First-principles data

r2SCAN+rVV10 gives the etch step H(g) → H (on the site's neighbour Si), with the surface's Ge-Si parted (the first reaction of H• near the Si-Si back bond of (*GeF)(*Si)2SiF) on Si0.5Ge0.5(100)-(2×1):F (one F per dimer atom) (near the site: one Si that starts bonded to Si at 2.35, Ge at 2.40, Ge at 2.40 and Ge at 2.40 Å, 1.22 nm² cell) (remark: one random arrangement of the alloy) a length of the new Si-H bond in the product of 1.51 Å.